Within DFT (PBE), HfPt in Pmma is found to have a computed band gap of 0.00 eV.